Simulation summary

r2SCAN+rVV10 with HSE06 band edges predicts that Rb2PbCl6(111) on top of CsN3(101) has a valence offset (film less substrate) of -1.62 eV and a conduction offset (film less substrate) of -4.75 eV. r2SCAN+rVV10 with HSE06 band edges predicts that P212121 KAs(001) on I4/mcm CsN3(101) has a valence offset (film less substrate) of 3.40 eV and a conduction offset (film less substrate) of -0.661 eV. r2SCAN+rVV10 with HSE06 band edges gives LiAlGe(110) on top of Ge(110) a valence offset (film less substrate) of 0.167 eV and a conduction offset (film less substrate) of -0.179 eV. r2SCAN+rVV10 gives a Cu(100)/Ca3Ti2O7(100) stack, coincidence cell 2 a shortest distance across of 2.08 Å and an interface dipole of 2.66 eV. DFT (r2SCAN) gives Cr3FeAs4(10-2) surface in P2/m, #10 a work function of 4.85 eV. DFT (r2SCAN) gives Ba4ZrTi3O12 in I4mm, #107 a formation energy of -3.45 eV per atom. r2SCAN+rVV10 with HSE06 band edges gives ZrPtGe(001)/YPO4(100) (remark: this method failed a lab check: a barrier's change between two metals on one substrate) an electron barrier of 3.67 eV and a hole barrier of 4.20 eV. r2SCAN+rVV10 with HSE06 band edges predicts that F-43m ZnSe(100) on Fm-3m SrO(100), fit 2 has a valence offset (film less substrate) of 0.485 eV and a conduction offset (film less substrate) of -1.95 eV. r2SCAN+rVV10 gives a Nb3B2(100)/Cu(100) stack, coincidence cell 4 a work of separation of 3.77 J/m², a shortest distance across of 2.04 Å and a contact potential of -0.572 eV. r2SCAN+rVV10 predicts that a ZrPtGe(100)/Ru(10-10) stack, coincidence cell 2 has a work of separation of 4.68 J/m², a shortest distance across of 2.40 Å and a contact potential of -1.20 eV. r2SCAN+rVV10 predicts that an In(101)/Ir2P(100) stack, coincidence cell 3 has a work of separation of 3.62 J/m², a shortest distance across of 2.68 Å and a contact potential of -1.08 eV. DFT (r2SCAN) gives Co in Fm-3m (partner: MgO(001), face: (1 1 1)) a work of adhesion to MgO(001) by r2SCAN of 0.51 J/m², a wetting ratio with MgO(001) by r2SCAN of 0.11 and an energy of the interface with MgO(001) by r2SCAN of 2.99 J/m².